At the r2SCAN+rVV10 level, substitutional cobalt on the aluminum site (Co_Al) in AlNi2O4 [I4_1/amd] (substitution level 1/4) shows a DOS within ~0.4 eV of E_F of 0.413 states/eV per atom, a near-E_F spin polarization of 88.96 %, a net magnetic moment of the simulation cell (spin only) of 14 Bohr magnetons and a maximum atom-resolved spin moment of 2.239 Bohr magnetons.

According to GGA-PBEsol, Ga substituting for B (next to 1 B and 8 Fe) in Fe6B2Ge [Immm] (1 in 8) has an a of 6.656 Å, a lattice parameter b of 6.961 Å, a c-axis lattice parameter of 7.816 Å, an average bond length at the dopant site (9 nearest neighbors) of 2.288 Å and a per-atom volume change ΔV/V_0 of 3.804 %.